First-principles data

With r2SCAN+rVV10, we obtain for an unsupported (100) slab of rutile GeO2 (space group P42/mnm) containing 6 cation layers (2×2 supercell, 5 H2O adsorbed on each surface per 51 Å² cell) (remark: not checked against measurements) a layer-averaged cation Bader charge (cation layer 1 from the surface, mean of top and bottom) of 2.58 e, a layer-averaged cation Bader charge (cation layer 2 from the surface, mean of top and bottom) of 2.59 e and a layer-averaged cation Bader charge (cation layer 3 from the surface, mean of top and bottom) of 2.59 e.

Calculations on a freestanding Hf0.5Zr0.5O2 membrane with (111) faces and 10 cation layers, derived from the polar oIII polymorph (Pca2_1) (P ∥ c, alternating Hf/Zr planes, 1 × (OH⁻ on the P+ face, H⁺ on the P− face) adsorbed per 45 Å²) with r2SCAN+rVV10 (remark: not checked against measurements) yield a mean cation Bader charge Q_B in cation layer 1 from the positively polarised surface of 2.65 e, a mean cation Bader charge Q_B in cation layer 2 from the positively polarised surface of 2.67 e, a mean cation Bader charge Q_B in cation layer 3 from the positively polarised surface of 2.67 e, a mean cation Bader charge Q_B in cation layer 4 from the positively polarised surface of 2.67 e, a mean cation Bader charge Q_B in cation layer 5 from the positively polarised surface of 2.67 e and a mean cation Bader charge Q_B in cation layer 6 from the positively polarised surface of 2.67 e.

Calculations on a free-standing (111) film of 5 cation layers cut from rhombohedral (R3) HfO2 (indexed on a 5.1 × 5.1 × 5.1 Å cell, with 2 × (O replaced by 2 F) on each face per 44 Å² cell, faces named by its polarization as cut) with r2SCAN+rVV10 (remark: not checked against measurements; the film left that phase as it relaxed, and what it became depends on the search) yield a mean cation Bader charge Q_B in cation layer 1 from the positively polarised surface of 2.68 e, a mean cation Bader charge Q_B in cation layer 2 from the positively polarised surface of 2.66 e, a mean cation Bader charge Q_B in cation layer 3 from the positively polarised surface of 2.66 e, a mean cation Bader charge Q_B in cation layer 4 from the positively polarised surface of 2.66 e and a mean cation Bader charge Q_B in cation layer 5 from the positively polarised surface of 2.68 e.

With r2SCAN+rVV10, we obtain for a free-standing (0001) film of 6 cation layers cut from wurtzite (P63mc) ZnO (2×2 cell, with 3 × (Cl⁻ added on the positive face and H⁺ added on the negative face) per 36 Å² cell) (remark: not checked against measurements) a mean cation Bader charge Q_B in cation layer 1 from the positively polarised surface of 1.27 e, a mean cation Bader charge Q_B in cation layer 2 from the positively polarised surface of 1.26 e, a mean cation Bader charge Q_B in cation layer 3 from the positively polarised surface of 1.26 e, a mean cation Bader charge Q_B in cation layer 4 from the positively polarised surface of 1.26 e, a mean cation Bader charge Q_B in cation layer 5 from the positively polarised surface of 1.25 e and a mean cation Bader charge Q_B in cation layer 6 from the positively polarised surface of 1.24 e.

With r2SCAN+rVV10, we obtain for an isolated GaN(0001) slab of 6 cation planes built from the P6_3mc wurtzite phase (2×2 supercell, 4 Cl⁻ adsorbed on the positive surface and as many H⁺ on the negative surface per 35 Å² cell) (remark: not checked against measurements; the relaxation didn't fully converge) a mean cation Bader charge Q_B in cation layer 1 from the positively polarised surface of 1.62 e, a mean cation Bader charge Q_B in cation layer 2 from the positively polarised surface of 1.62 e, a mean cation Bader charge Q_B in cation layer 3 from the positively polarised surface of 1.62 e, a mean cation Bader charge Q_B in cation layer 4 from the positively polarised surface of 1.62 e, a mean cation Bader charge Q_B in cation layer 5 from the positively polarised surface of 1.61 e and a mean cation Bader charge Q_B in cation layer 6 from the positively polarised surface of 1.62 e.